RPBE gives an isolated Nb adatom at a close-packed step edge of Ag(100) (remark: the same calculation in r2SCAN+rVV10 missed its lab check on barriers; the adatom is metastable, as it's lower once it enters or rearranges the surface) an upper-terrace diffusion barrier (hopping) of 0.581 eV, an Ea for hopping along the step foot of 0.337 eV, a barrier for adatom descent by rolling over the step edge, from the upper-edge site of 0.927 eV, an ESB for a descending hop (descent transition state relative to terrace transition state) of 0.385 eV, a downhill exchange barrier at the step, from the upper edge of 0.229 eV and a Schwoebel barrier for exchange at the step edge (descent saddle less terrace saddle) of -0.313 eV.

PBEsol gives the band of the Si-O stretch of OH bonded to Si (the lower in wavenumber of 2 such; 3 modes per cell) at the reacting site before the step O-H* + HfCl4 → O-HfCl3* + HCl on (10-10) surface of α-quartz SiO2 bearing 7.6 vicinal silanols per nm² (1.3 nm² cell) (remark: not checked against measurements) an IR intensity per cell with the field normal to the surface of 18 km/mol.